Computed values

At the GGA-PBEsol level, Sc$_{2}$AlIn (#225) shows a B$_{0}$ of 78 GPa.